Simulation summary

indium gallium aluminum arsenide InGa3Al4As8 (C2), at p = 1.5 GPa
functional: hybrid DFT (HSE06)
volume per atom: 23.1 Å3/atom

Cu3Si2GeP6 (C2)
functional: SevenNet-l3i5 (machine-learned potential)
volume per atom: 18.4 Å3/atom

TaGeBi (P4/nmm)
functional: DFT (r2SCAN)
volume per atom: 20.4 Å3/atom

Mg5HgS4Se2 (P3m1)
functional: MACE-MPA-0 (machine-learned potential)
volume per atom: 25.2 Å3/atom